Calculated properties

r2SCAN gives a free-standing 0.24 nm thick (111) film of Al3Sc [Pm-3m] (1 atomic layer, 300 K, current along [1-21]) (remark: not checked against measurements) a width-normalized ballistic conductance of 2.43 G₀/nm, a specific ballistic conductance G_b/A of 0.799 ×10¹⁵ S/m², an area-normalized ballistic conductance relative to bulk of 1.42 and a relative conductivity σ/σ_bulk (constant-τ approximation, same τ for both) of 0.929.